Computed values

formula, symmetry, case, method, remark, cell spin magnetic moment [μB], maximum local spin moment [μB]
In2Si2O7, Fd-3m, "W substitutional on In, site fraction 1/8", GGA-PBEsol, "doubtful: the moment doesn't fit the electron count, so bands are partly filled on this k-mesh", 1.57, 0.809
VNCl4, P-1, "Si substitutional on N, site fraction 1/6", TASK, -, 3, 2.170